r2SCAN with spin-orbit coupling run on Ca₃UO₆ in R3̄, No. 148 finished: proportion of Rashba-type spin texture at the CB edge calculated with r²SCAN = 0.00 %, valley splitting at the valence band maximum (r2SCAN) = 0.000 meV